Crystal, Space group, Case, Functional, Remark, Result
Li2BaGeO4(100), No. 121, film 10.8 angstroms in thickness, HISS+SOC, -, ionization energy 7.49 eV
RbNiC2N2Cl, No. 139, "neutral antisite Cl on the N sublattice (ClN), 28-atom supercell", DFT (LDA), "doubtful: the run may have ended in a false, metastable or unconverged electronic or spin state", net spin moment of the cell 0.000 μB; largest spin moment on one atom 0.000 μB